DFT results

K<sub>2</sub>PbSn<sub>2</sub>Se<sub>4</sub> (C2/m, No. 12), (010) surface, 6.2 Å thick
functional: HSE
specific surface energy: 0.30 J/m^2

Mg2YAs2 (P-3m1), (10-11) surface, 13.1 Å film
functional: optB88-vdW
remark: doubtful: it includes the strain energy of another functional's geometry
specific surface energy: 0.74 J/m^2

Ti<sub>2</sub>Nb<sub>2</sub>C<sub>3</sub> (C2/m, No. 12), (001) surface, 15.8 Å thick
functional: GGA-PBEsol
specific surface energy: 2.71 J/m^2

CaZnPH (P6<sub>3</sub>mc, No. 186), (11-20) surface, 7.9 Å thick
functional: r2SCAN+rVV10
specific surface energy: 0.94 J/m^2

Hf4Zr3Ti (Pmn21), (010) surface, 12.6 Å film
functional: r2SCAN+SOC
remark: doubtful: it includes the strain energy of another functional's geometry
specific surface energy: 2.03 J/m^2

LaAuAgGe2 (I-4m2), (100) surface, 6.5 Å film
functional: HSE
remark: doubtful: it includes the strain energy of another functional's geometry
specific surface energy: 1.19 J/m^2

Nb2GaC (R-3m), (11-20) surface, 6.2 Å film
functional: r2SCAN+D3(BJ)-ATM
remark: doubtful: it includes the strain energy of another functional's geometry
specific surface energy: 2.65 J/m^2

Lu<sub>2</sub>TlF<sub>7</sub> (Cmmm, No. 65), (100) surface, 13.7 Å thick
functional: GGA-PBEsol
specific surface energy: 0.40 J/m^2

MgV2O6 (C2/c), (001) surface, 5.4 Å film
functional: r2SCAN+rVV10
specific surface energy: 0.90 J/m^2

Ca2PbBr6 (P-31m), (10-10) surface, 18.9 Å film
functional: r2SCAN+rVV10
specific surface energy: 0.45 J/m^2

RhCu<sub>4</sub>Zn<sub>5</sub> (P4/mmm, No. 123), (101) surface, 8.7 Å thick
functional: vdW-DF-cx
remark: doubtful: it includes the strain energy of another functional's geometry
specific surface energy: 2.25 J/m^2

ZnBi<sub>2</sub>F<sub>8</sub> (C2/m, No. 12), (010) surface, 7.3 Å thick
functional: HSE
specific surface energy: 0.38 J/m^2

potassium tantalum oxide (R-3, No. 148), (11-20) surface, 8.1 Å thick
functional: HISS
remark: doubtful: it includes the strain energy of another functional's geometry
specific surface energy: 0.62 J/m^2

CdSnZnO<sub>3</sub> (P2<sub>1</sub>/m, No. 11), (010) surface, 6.6 Å thick
functional: r2SCAN+D3(BJ)
specific surface energy: 0.82 J/m^2

YVGe (P4/nmm), (100) surface, 3.9 Å film
functional: SevenNet-l3i5 (machine-learned potential)
specific surface energy: 1.48 J/m^2

CdO (P63/m), (10-10) surface, 19.7 Å film
functional: GGA-PBEsol
specific surface energy: 0.81 J/m^2
experiment: CdO (Fm-3m): mean surface energy 0.5 J/m² (rough surface enthalpy from heat of dissolution of powder, heat of solution calorimetry)